Within r²SCAN, an extra Cl atom in amorphous Ta36Si14N50 (mean over cells) (remark: not checked against measurements; leaves out a cell with no converged saddle; a learned potential made the glass) is found to have a zero-point correction to the activation energy of permeation (from Cl2 gas) of 0.03 eV.

Within HSE06-D3//r2SCAN+rVV10, adsorbed SiBr<sub>4</sub> on the hydroxylated (-111) surface of monoclinic HfO<sub>2</sub>, with 2.3 terminal and 2.3 bridging OH groups per nm² (coverage 0.76 per nm², reacted: split into SiBr3 (on Hf and O) and Br (on Hf), 1 Br-Si bond opened) (remark: not checked against measurements; other products may be lower) is found to have a reactive chemisorption energy, gas-phase reference (negative = exothermic) of -3.16 eV.